Computed values

Ga3IrLa (#107)
functional: r2SCAN
mean atomic volume: 19.9 Å^3/atom

RuCa2 (#225)
functional: PET-OMAD-S (machine-learned potential)
formation energy from the elements: 0.48 eV/atom

Sc2AsTe (#160)
functional: PBEsol
calculated band gap: 0.00 eV

Nb8AsP7 (#35), -0.8% biaxial strain in the (010) plane
functional: r2SCAN
longest P–neighbour distance in the first coordination sphere: 2.560 Å
out-of-plane strain normal to (010): 0.646 %

V2TiCaO8 (#119)
functional: PET-MAD-S 1.6 (machine-learned potential)
mean atomic volume: 11.8 Å^3/atom

CV2 (P-3m1), -1.2% uniaxial strain along [11-20]
functional: GFN1-xTB (tight binding)
remark: without LO-TO splitting
top zone-centre optical mode: 435 1/cm

double perovskite Cs2NaScBr6 (Fm-3m)
functional: r²SCAN+D3(BJ)-ATM
formation energy from the elements: -2.21 eV/atom

Zr3CuAu2Ga3Sn3 (P-1), -1% biaxial strain in the (010) plane
functional: r2SCAN
remark: without LO-TO splitting
top zone-centre optical mode: 225 1/cm